Simulation summary

ion-pair production in the gas phase (e + CoH(CO)₄ → Co(CO)₄⁺ + H⁻ + e) by B2GP-PLYP-D3(BJ)//ωB97X-D3(BJ) (remark: not checked against measurements; the double hybrid and the other functionals disagree; a ground state's spin is unsure) => thermochemical threshold energy at 0 K 11.09 eV
dissociative electron attachment to gas-phase ZrHCl yielding Cl⁻ and ZrH by B2GP-PLYP-D3(BJ)//ωB97X-D3(BJ) (remark: not checked against measurements; a ground state's spin is unsure) => thermochemical threshold energy at 0 K 1.81 eV
gas-phase dissociative electron attachment e⁻ + GeHEt → GeH⁻ + C2H5 by PBE0-D3(BJ)//ωB97X-D3(BJ) (remark: not checked against measurements) => thermochemical threshold energy at 0 K 1.24 eV
gas-phase dissociative ionization e⁻ + Hf(MeCp)Me(OMe) → HfMe(OMe) + MeCp⁺ + 2 e⁻ by ωB97M-V//ωB97X-D3(BJ) (remark: not checked against measurements; a ground state's spin is unsure) => thermochemical threshold energy at 0 K 12.36 eV